PBEsol gives trigonal intermetallic Ta2PtAl3 (P3m1, no. 156) a density of states within about 0.2 eV of the Fermi level of 0.720 states/eV per atom.